Task: estimate the HSE06 result for Mn on Ga's site next to Si on Ga's site in wurtzite GaN (P63mc) (charge +1, spin 2, about Cs symmetry, nucleus: Ga with 4 N at 1.94 to 1.98 Å, 3.19 Å from the atom with the most spin).
Answer: nuclear quadrupole coupling constant (NQCC) of gallium-69 8.69 MHz, quadrupolar asymmetry parameter ηQ 0.23, integrated spin magnetization in the atom's Voronoi volume 0.004 electrons, atomic s spin population ρs (PAW sphere) 0.003 electrons and p-orbital spin population in the atom's PAW sphere 0.002 electrons

Q: What does PBEsol on HSE06 geometries give for Ta substituting for Ga (TaGa) in beta-gallium oxide (C2/m, #12) (charge +1, spin 1/2, on the Ga site with 6 O at a mean 2.00 Å, about Cs symmetry, nucleus: Ga with 4 O at 1.82 to 1.89 Å, 3.49 Å from the atom with the most spin, mean of 2 alike) (remark: sensitive to the k-mesh)?
A: The nuclear quadrupole coupling constant (NQCC) of gallium-69 is 19.8 MHz and the integrated spin magnetization in the atom's Voronoi volume is 0.001 electrons.